Calculated properties

We ran r²SCAN+rVV10 on the (131) surface of Ba6AgS5 [C2/m] and found that its surface energy is 0.5 J/m2.
We ran r²SCAN on Cs2SnTe3 [P-1] and found that its density is 4.30 g/cm³, its energy above competing phases is -8 meV/atom and its cohesive energy is 2.79 eV/atom.
We ran r²SCAN on SrZrN2 [#194] and found that its net moment is 0.0 μB/atom.
When the (211) surface of MnPd4In [P2/m] is calculated with RPBE, the adsorption energy of O by RPBE is 0.74 eV.
When BaIrAl [P4/nmm] is calculated with r²SCAN+rVV10, the bulk modulus is 29 GPa.
When the Sc3RhS6 (010) surface [#15] is calculated with the study of adsorption in HSE06+D4 (starting from r²SCAN+rVV10's structures), the adsorption energy of H by HSE06+D4 is 1.03 eV.
When the HgZn4BeTe6 (130) surface [#8] is calculated with r²SCAN+rVV10, the surface energy is 0.4 J/m2.
When BaFe7Sc15InS32 [#8] is calculated with HSE, the computed band gap is 1.7 eV.
When the Mg2V4B9 (0001) surface [#166] is calculated with r²SCAN, the work function is 4.0 eV.
When Ti9Sn4C6 [#164] is calculated with r²SCAN, the net moment is 0.0 μB/atom.
When Ca8Au3Si12 [#65] is calculated with r²SCAN, the volume is 22 Å³/atom.
When ordered K0.5Na0.5NbTe2 [#164] is calculated with r²SCAN+rVV10, the density is 5.95 g/cm³, the energy above competing phases is 33 meV/atom and the cohesive energy is 3.96 eV/atom.
We ran r²SCAN on TiMn6Al5 [#71] and found that its density is 4.98 g/cm³, its energy above competing phases is 17 meV/atom, its cohesive energy is 3.81 eV/atom and its states at Fermi level is 0.47 per eV per atom.
When the LiAl5Sb4Te2 (20-1) surface [#5] is calculated with r²SCAN+rVV10, the surface energy is 0.6 J/m2.
We ran r²SCAN on GaAl2N3 [Imm2] and found that its density is 4.27 g/cm³, its energy above competing phases is 18 meV/atom and its cohesive energy is 5.35 eV/atom.
When antifluorite rubidium oxide is calculated with r²SCAN, the density is 4.04 g/cm³ and the cohesive energy is 2.50 eV/atom. Experiment gives it a density of 4 g/cm³ and a cohesive energy of 2.58 eV per atom (heats of formation).
When PdRuSbTe3 [P21] is calculated with r²SCAN+rVV10, the density is 8.27 g/cm³, the energy above competing phases is 60 meV/atom, the cohesive energy is 3.91 eV/atom and the states at Fermi level is 0.32 per eV per atom.
When MgNi2O4 [#141] is calculated with HSE06 (on a learned potential's structures, which DFT didn't relax again where its forces were small, with any size correction from that potential's own relaxations, and in HSE06's lattice) (remark: here with no correction for the supercell's size), the migration barrier for O by vacancies in all three directions, by HSE06 is 1.51 eV.
We ran r²SCAN+rVV10 on Ba3HgTe2Se2 [#12] and found that its density is 5.72 g/cm³ and its cohesive energy is 3.92 eV/atom.
We ran r²SCAN on Co8Pt16BP3 [P4mm] and found that its volume is 14 Å³/atom.
We ran r²SCAN on Hf3MoN4 [#221] and found that its volume is 11 Å³/atom.
When the MgRhP (112) surface [#62] is calculated with RPBE, the adsorption energy of H by RPBE is -0.25 eV, the adsorption energy of S by RPBE is -1.14 eV and the adsorption energy of H less that of S by RPBE is 0.89 eV.
When the CaAs2O6 (001) surface [#15] is calculated with r²SCAN, the surface energy is 0.7 J/m2.
When SrMg2F6 [#162] is calculated with r²SCAN, the net moment is 0.0 μB/atom.